Calculated properties

crystal & system & theory & remark & log10 of the desorption rate constant in s⁻¹ (200 °C) & log10 of the desorption rate constant in s⁻¹ (300 °C) & log10 of the desorption rate constant in s⁻¹ (400 °C) \\
\hline
cyclo[C(CHCH3)CHCHCHCH] adsorbate on Ni/Si-terminated NiSi(010), Miller indices for b < a < c & - & detailed balance with unit sticking on r2SCAN+rVV10//rev-vdW-DF2 & the same calculation in rev-vdW-DF2 missed its lab check on binding energies & -18.8 & -12.1 & -7.4 \\
SiH3OC(CF3)(CHC(CF3)(O)) adsorbed on Rh(100) & - & detailed balance with unit sticking on r2SCAN+rVV10//rev-vdW-DF2 & the same calculation in rev-vdW-DF2 missed its lab check on binding energies; some starts fell apart, so it may be short-lived & -16.1 & -9.9 & -5.5 \\
Al(CH3CH(CH2)CH3)2(Me-amd) adsorbed on Al-terminated NiAl(100) & Me-amd: N,N'-dimethylacetamidinate & detailed balance with unit sticking on optB88-vdW//rev-vdW-DF2 & the same calculation in rev-vdW-DF2 missed its lab check on binding energies; some starts fell apart, so it may be short-lived & -11.8 & -5.9 & -1.7 \\
cyclo-CH2CH2CH2CH2CH2 adsorbed on the Al/Ru-terminated RuAl(110) surface & - & detailed balance with unit sticking on rev-vdW-DF2 & this method missed its lab check on binding energies & 8.8 & 10.1 & 11.0 \\
EtCpH adsorbed on Al-terminated Ni2Al3(10-11) & EtCpH: 1-ethylcyclopentadiene & detailed balance with unit sticking on r2SCAN+rVV10//rev-vdW-DF2 & the same calculation in rev-vdW-DF2 missed its lab check on binding energies & -3.2 & 0.6 & 3.2 \\
AlH2Cp adsorbed on Al/Cu-terminated η2-CuAl(001) (axes b < c < a) & - & detailed balance with unit sticking on optB88-vdW//rev-vdW-DF2 & the same calculation in rev-vdW-DF2 missed its lab check on binding energies & -4.9 & -1.0 & 1.7 \\
Si-terminated HfSi(210) slab (bulk axes b < c < a) with adsorbed cyclic C(CH3)(SiI3)CHCHCHCH & - & detailed balance with unit sticking on rev-vdW-DF2 & this method missed its lab check on binding energies; an adsorbate has partly split; some starts fell apart, so it may be short-lived & -7.5 & -3.0 & 0.2 \\
Cu(hfac)(cod) adsorbed on Al/Cu-terminated θ-CuAl2(101) & cod: 1,5-cyclooctadiene, hfac: hexafluoroacetylacetonate & detailed balance with unit sticking on r2SCAN+rVV10//rev-vdW-DF2 & the same calculation in rev-vdW-DF2 missed its lab check on binding energies & -10.9 & -5.7 & -2.0 \\
MoOBr on Si-terminated Mo5Si3(110) & - & detailed balance with unit sticking on r2SCAN+rVV10//rev-vdW-DF2 & the same calculation in rev-vdW-DF2 missed its lab check on binding energies & -34.0 & -24.8 & -18.4 \\
Si2Cl6 adsorbed on Sc/Si-terminated ScSi(010) (axes c < a < b) & - & detailed balance with unit sticking on optB88-vdW//rev-vdW-DF2 & the same calculation in rev-vdW-DF2 missed its lab check on binding energies; some starts fell apart, so it may be short-lived & -25.4 & -18.1 & -13.0 \\
cyclo[CH2CH2CH2CHCH] adsorbed on Mo/N-terminated β-Mo2N(001) & - & detailed balance with unit sticking on rev-vdW-DF2 & this method missed its lab check on binding energies & 0.6 & 3.7 & 5.8 \\